a-Al2O3 with a surface OH coverage of 7.2 per nm², inhibitor layer of iodoethane (bound by EtI + H* → C2H5* + HI), 1.11 nm² supercell, coverage of 0.9 molecules/nm²; r²SCAN+rVV10 (remark: one patch of a glass that a learned potential made; the slab has a lower form); mean length of the C-O bonds to the surface 1.44 Å; mean Bader charge of a molecule's largest adsorbed fragment 0.60 e; change in the cell's dipole moment from the uninhibited surface (positive if its positive end points outward) 0.06 e Å